Calculated properties

When germanium-site yttrium neighboring oxygen-site nitrogen in alpha-quartz germanium(IV) oxide (charge +1, spin 1/2, about C1 symmetry, nucleus: Ge with 3 O at 1.73 to 1.79 Å and 1 N at 1.89 Å, part of the defect, 1.89 Å from the atom with the most spin) is calculated with r2SCAN on HSE06 geometries (remark: a lower, rearranged state exists), the e²qQ/h of ⁷³Ge is 26.8 MHz and the spin density integrated over the atom's Voronoi cell is 0.000 electrons.